Computed values

We ran r²SCAN+rVV10 on C<sub>20</sub>H<sub>24</sub>N<sub>2</sub>O<sub>14</sub>Rb<sub>2</sub> (P-1) and found that its m<sub>e</sub>* is 6.10 m_e.